germanium-I, O substitutional, neutral, O relaxed off the site
functional: DFT-HSE06
remark: from a small supercell, whose images affect the defect strongly; rough, as an atom is too loosely held to be harmonic; rough, as it relaxed to another structure than r2SCAN's; that move may be an artifact of one k-point; rough, as its distortion may be an artifact of one k-point
O–Ge bond-stretching force constant (closest Ge atom among the neighbours of O and of its original site): 3.7 eV/Å²
longitudinal force constant between O and each of the 2nd to 3rd nearest Ge atoms neighboring it or its starting site: 0.4 eV/Å²
stretching constant k(O–Ge) for the 4th nearest Ge among atoms neighboring O or its starting site: 0.6 eV/Å²